Simulation summary

Crystal & System & Functional & Remark & Result \\
\hline
amorphous Si3N4 substrate covered with NH2 at 4.3 per nm² and NH at 4.3 per nm² & etch step (*N)3Si(OH) + H2O(g) → (*N)2Si(OH)2 + *NH (H2O breaking the Si-N back bond, with a neighbouring group of the surface as the proton's relay), Si center, neighbors before reaction O (1.65 Å), N (1.74 Å), N (1.75 Å) and N (1.77 Å), scission of the 1.75 Å bond, 1.16 nm² cell & r2SCAN+rVV10 & one patch of a glass that a learned potential made; one site of one small amorphous model; the surface is metastable, as it has a lower form & ΔZPE‡ (relative to the adsorbed state) -0.10 eV; ΔE_ZPE of the transition state vs. separated reactants 0.01 eV; zero-point vibrational energy (ZPVE) correction to the pre-reaction adsorption energy 0.11 eV \\
H-covered Ge(001)-2×1, with its top layer of Si & reaction H* + H* → H2(g) (recombinative desorption) at the two atoms of one dimer (Si-H and Si-H), in-plane supercell area 2.56 nm² & r2SCAN+rVV10 & - & zero-point energy difference between transition state and initial state -0.10 eV; ΔE_ZPE of the reaction, with the products at infinite separation -0.15 eV \\
α-cristobalite SiO2(101) with 4.9 single silanols per nm² & etch step (*O)3SiF + HF(g) → (*O)2SiF2 + *OH (HF breaking the Si-O back bond), 1.63 nm² cell & r2SCAN+rVV10 & - & zero-point energy correction to the activation barrier, relative to the adsorbed state -0.08 eV; ZPVE correction to the saddle-point energy relative to isolated reactants 0.00 eV; ΔZPE_ads (before reaction) 0.08 eV; ZPE(product) − ZPE(separated reactants) 0.10 eV \\
hydroxylated monoclinic-phase ZrO2 (-111), bridging OH site density 4.5 per nm² & reaction O-H* + ZrCp(NMe2)3 → O-Zr(C5H5)(NMe2)2* + HNMe2 (first ligand exchange), in-plane supercell area 1.33 nm² & r2SCAN+rVV10 & the saddle covers only part of the step; the saddle may be that of another motion & zero-point correction to the activation barrier (from an intermediate) -0.05 eV; ΔE_ZPE of the TS with respect to the separated reactants 0.07 eV \\
strained Si(001)-2x1:Cl (−1.5% in-plane, negative for compression) & reaction H(g) + Cl* → HCl(g) (abstraction by a radical) at a surface Si atom, in-plane supercell area 2.29 nm² & r2SCAN+rVV10 & - & ΔZPE‡ (transition state minus adsorbed state) 0.00 eV; ΔE_ZPE of the TS with respect to the separated reactants 0.02 eV; zero-point vibrational energy (ZPVE) correction to the adsorption energy of the reactant before it reacts 0.02 eV; ZPE(separated products) − ZPE(separated reactants) 0.14 eV \\
H-covered 2×2 In0.5Ga0.5P(001) surface & reaction PH3(g) + H* → PH2* + H2(g) (exchange with a surface group; the molecule's H atom bonds to the surface group's H atom, and the rest of the molecule stays on the surface) at a surface P atom, one H per dimer, 1.28 nm² cell & r2SCAN+rVV10 & one random arrangement of the alloy & ΔZPE‡ (transition state minus adsorbed state) -0.09 eV; ΔE_ZPE of the TS with respect to the separated reactants -0.05 eV; zero-point vibrational energy (ZPVE) correction to the adsorption energy of the reactant before it reacts 0.04 eV; ZPE(separated products) − ZPE(separated reactants) -0.12 eV \\
hydroxylated β-Ga2O3(010) with 5.8 terminal and 5.8 bridging OH/nm² & reaction O-ZnEt* + H2O → O-Zn(OH)* + C2H6 (co-reactant's ligand exchange; following O-H* + ZnEt2 → O-ZnEt* + C2H6; the grafted Zn is bonded to one O and two OH of the surface), in-plane supercell area 1.37 nm² & r2SCAN+rVV10 & - & ΔZPE‡ (transition state minus adsorbed state) -0.14 eV; ΔE_ZPE of the TS with respect to the separated reactants 0.00 eV; zero-point vibrational energy (ZPVE) correction to the adsorption energy of the reactant before it reacts 0.14 eV; ZPE(separated products) − ZPE(separated reactants) 0.09 eV \\
H-covered GaN(0001), with one In atom in the nearest like top site that isn't bonded to the site & reaction H* + H* → H2(g) (recombinative desorption) at two neighbouring top atoms (Ga-H and Ga-H), H on 3 of every 4 surface atoms, 1.05 nm² slab cell & r2SCAN+rVV10 & - & zero-point energy difference between transition state and initial state -0.08 eV; ΔE_ZPE of the reaction, with the products at infinite separation -0.14 eV \\
H-covered Ge(110) surface, apart from the reacting sites & reaction SiH3Cl(g) → SiH3* + Cl* (dissociative adsorption) at two bonded surface atoms (bare Ge and bare Ge), in-plane supercell area 1.36 nm² & r2SCAN+rVV10 & - & ΔZPE‡ (transition state minus adsorbed state) -0.01 eV; ΔE_ZPE of the TS with respect to the separated reactants 0.01 eV; zero-point vibrational energy (ZPVE) correction to the adsorption energy of the reactant before it reacts 0.02 eV; ZPE contribution to the overall reaction energy, from the separated reactants to the product 0.02 eV \\
otherwise H-covered 3C-SiC(001)-2×1 & reaction C2H2(g) → C2H2* (addition to dangling bonds; one C atom bonds to each site) at the two atoms of one dimer (bare Si and bare Si), in-plane supercell area 1.52 nm² & r2SCAN+rVV10 & the saddle may be that of another motion & ΔZPE‡ (transition state minus adsorbed state) -0.01 eV; ΔE_ZPE of the TS with respect to the separated reactants 0.05 eV \\
Ge(001)-(2×1):H surface, apart from the reacting sites & reaction BH3(g) → BH2* + H* (dissociative adsorption; BH2 goes to the Sn atom and H to the Ge atom) at the two atoms of one dimer (bare Ge and bare Sn), in-plane supercell area 2.56 nm² & r2SCAN+rVV10 & - & ΔZPE‡ (transition state minus adsorbed state) -0.06 eV; ΔE_ZPE of the TS with respect to the separated reactants 0.03 eV; zero-point vibrational energy (ZPVE) correction to the adsorption energy of the reactant before it reacts 0.08 eV; ZPE contribution to the overall reaction energy, from the separated reactants to the product 0.06 eV \\
Ti(0001) with 0.8 Cl per nm² on its terrace & etch step *TiCl2 + *Cl → TiCl3(g) (the Ti is an adatom, and takes Cl from the terrace), 1.19 nm² cell & r2SCAN+rVV10 & other bonds change too; r2SCAN+rVV10's magnetism here may be an artefact & ΔZPE‡ -0.02 eV \\
OH-covered amorphous Al2O3 (7.2 nm⁻²) & etch step *Al + *OH + HF(g) + NH3(g) → *Al-F + H2O(g) + NH3(g) (HF turning OH into H2O, with NH3 as the proton's relay), 1.11 nm² slab cell & r2SCAN+rVV10 & one patch of a glass that a learned potential made; the surface is metastable, as it has a lower form & zero-point energy correction to the activation barrier, relative to the adsorbed state -0.02 eV; ZPVE correction to the saddle-point energy relative to isolated reactants 0.17 eV; zero-point energy correction to the co-adsorption energy of the reactant pair before reaction 0.19 eV; ZPVE correction to ΔE_rxn (separated products relative to separated reactants) 0.02 eV \\
In2O3(111) (bixbyite, Ia-3, clean surface) & etch step CH3F(g) → CH3 (on 1 O) + F (on 2 In) (CH3F breaking its C-F bond), A_cell = 1.78 nm² & r2SCAN+rVV10 & - & ΔZPE‡ (relative to the adsorbed state) -0.08 eV; ΔE_ZPE of the transition state vs. separated reactants -0.04 eV; zero-point vibrational energy (ZPVE) correction to the pre-reaction adsorption energy 0.04 eV; ZPE(product) − ZPE(separated reactants) 0.05 eV \\
Cu(111) clean surface & reaction MoOCl4 → MoOCl3* + Cl* (dissociative adsorption), in-plane supercell area 0.88 nm² & r2SCAN+rVV10 & the saddle covers only a later part of the step & zero-point correction to the activation barrier, from the start of the path 0.00 eV; ΔE_ZPE of the TS with respect to the separated reactants -0.02 eV \\
strained Si(001)-2x1:Cl (+3.0% in-plane, negative for compression) & reaction Sn (second layer) + Si (top layer) → Sn (top layer) + Si (second layer) (direct exchange between the top two layers; the two bonded atoms swap places directly, with no adatom or vacancy to help), in-plane supercell area 2.51 nm² & r2SCAN+rVV10 & - & zero-point energy difference between transition state and initial state -0.04 eV; change in the calculated reaction energy on including ZPE -0.01 eV \\
O-covered Mo(110) (8.0 O atoms per nm² on the terrace) & etch step *MoO + *O → MoO2(g) (the Mo is an adatom, and takes O from the terrace), 1.12 nm² slab cell & r2SCAN+rVV10 & - & zero-point energy correction to the activation barrier, measured from the initial state of the path -0.04 eV \\
a-HfO2 with an areal fluorine density of 6.7×10¹⁴ cm⁻² & ligand transfer F* + Si(CH3)4 → CH3* + SiF(CH3)3, which hands CH3 to a top Hf atom (originally bonded to 5 F and 1 O), 1.19 nm² slab cell & r2SCAN+rVV10 & one patch of a glass that a learned potential made; the surface is metastable, as it has a lower form & zero-point energy correction to the activation barrier, relative to the adsorbed state -0.03 eV; ZPVE correction to the saddle-point energy relative to isolated reactants -0.03 eV; ΔZPE_ads (before reaction) 0 eV; ZPVE correction to ΔE_rxn (separated products relative to separated reactants) -0.03 eV \\
otherwise clean Si0.75Ge0.25(001)-(2×1) coherently strained to Si (−1.0% strain) & reaction Cl* + H* → HCl(g) (recombinative desorption) at neighbouring atoms of two dimers in one row (Si-Cl and Si-H), in-plane supercell area 2.36 nm² & r2SCAN+rVV10 & one random arrangement of the alloy; the saddle may be that of another motion & zero-point energy difference between transition state and initial state -0.05 eV \\
otherwise clean silicon (001) surface with 2×1 periodicity and a single antimony atom immediately below the reaction site & reaction Cl* + H* → HCl(g) (recombinative desorption) at neighbouring atoms of two dimers in one row (Si-Cl and Si-H), in-plane supercell area 2.36 nm² & r2SCAN+rVV10 & the saddle may be that of another motion & zero-point energy difference between transition state and initial state -0.05 eV \\
AlN(0001), with three F for every four top Al atoms & etch step *AlF + HF(g) → *AlF-F + H (on 1 N) (HF splitting its H-F bond), at a site with one N that starts bonded to Al at 1.91, Al at 1.91, Al at 1.91 and Al at 1.91 Å, 1.00 nm² cell & r2SCAN+rVV10 & the polar slab has an unscreened field; the saddle covers only a later part of the step & ΔZPE‡ (relative to the adsorbed state) -0.07 eV; ΔE_ZPE of the transition state vs. separated reactants 0.00 eV \\
clean (11-20)-oriented GaN surface & reaction AlCl3(g) → AlCl2* + Cl* (dissociative adsorption; AlCl2 goes to the N atom and Cl to the Ga atom) at two bonded surface atoms (bare Ga and bare N), A_cell = 1.14 nm² & r2SCAN+rVV10 & - & zero-point correction to the barrier height measured from the adsorbed reactants -0.03 eV; change in zero-point energy from the separated reactants to the transition state 0.01 eV; ΔZPE of adsorption prior to reaction 0.05 eV; zero-point correction to the reaction energy (from the separated reactants to the product) 0.01 eV \\